DFT (r2SCAN) gives an O atom (bonded to 1 In, 1 Ga and 1 Zn at 1.82 to 2.09 Å) (the lower in coupling of 2 such) in reduced-density amorphous InGaZnO₄ (ρ = 5.24 g cm⁻³) (non-defective cell, melt-quench realization 5) (remark: such values missed their lab check; a learned potential made the glass) a ¹⁷O quadrupole coupling C_Q (eQV_zz/h) of 4.47 MHz and a quadrupole asymmetry parameter η of 0.45.